Computed values

r2SCAN meta-GGA predicts that InGa2P3 [Cmc21] has a lattice parameter along the a axis of 3.939 Å, a unit cell dimension b of 20.56 Å, a unit-cell edge length c of 6.508 Å, a crystal density of 4.375 g/cm^3, an average nearest-neighbor distance ⟨dNN⟩ of 2.389 Å and a minimum distance from P to its nearest neighbors of 2.353 Å. MACE-MPA-0 (machine-learned potential) gives Y6AlGaC2 [Fm-3m] a bulk modulus B0 of 83 GPa. DFT (PBEsol) predicts that CaCdO2 [R-3m] has a bulk modulus B0 of 129 GPa. SevenNet-l3i5 (machine-learned potential) predicts that RbAuS2 [P4/mbm] has a C44 of 5.60 GPa, a Hill-averaged Poisson ratio of 0.329, a longitudinal sound velocity vl (polycrystalline) of 2.505 km s⁻¹, an isotropic aggregate VS of 1.265 km s⁻¹ and a Debye temperature ΘD from the average sound velocity of 140.1 K. DD-PBE0 predicts that AlSb [F-43m] (+0.75% biaxial strain in the (110) plane) has a calculated bandgap of 1.63 eV. As measured, unstrained AlSb (F-43m) has a band gap of 1.63 eV (300 K). DFT (PBEsol) gives CaHg2ZnS4 [P3m1] an average electron effective mass of 0.08 m_e. HSE06 hybrid DFT predicts that Li4Sr3SnPbN6 [Cm] (fixed Li4Sr3SnGeN6 cell) has a calculated smallest direct gap of 2.335 eV. MS1 gives TaNiCu4 [F-43m] (fixed TaPtCu4 cell) an electronic DOS in a window of about ±0.2 eV centered on the Fermi energy of 0.622 states/eV per atom. mBEEF gives Hf2Ta2Al3 [P6/mmm] an atomic volume of 17.2 Å³/atom. DFT (PBEsol) gives InAlN2 [R-3m] (at 6 GPa) an atomic volume of 10.2 Å³/atom. DFT (PBEsol) predicts that MnCo3 [R-3m] (remark: doubtful) has an atomic volume of 10.2 Å³/atom. r2SCAN meta-GGA predicts that BaMgBO3F [P-6] has a lowest optical-branch frequency at the BZ center (negative for an imaginary mode) of 134.7 cm^-1, an orientationally averaged electronic relative permittivity εr,∞ of 2.706, a n_avg (long-wavelength limit, mean over directions) of 1.645 and a birefringence Δn (ne − no) of -0.025. LAK predicts that Ga2SbTe2Se2 [Cm] (remark: doubtful: it includes the strain energy of another functional's geometry) has a mixing energy relative to Ga2SbSe4 and Ga2SbTe4 in the I4/m structure of 7.068 meV atom⁻¹. DFT (PBEsol) gives LaMo5 [P4/mmm] an electronic DOS in a window of about ±0.2 eV centered on the Fermi energy of 1.019 states/eV per atom. r2SCAN meta-GGA gives Zn6GeO8 [Fm-3m] an orientationally averaged electronic relative permittivity εr,∞ of 4.231, a n_avg (long-wavelength limit, mean over directions) of 2.057 and a birefringence Δn (ne − no) of 0.000. DFT (PBEsol) predicts that V2Tl [I4/mmm] has a heat of formation of 0.23 eV atom⁻¹.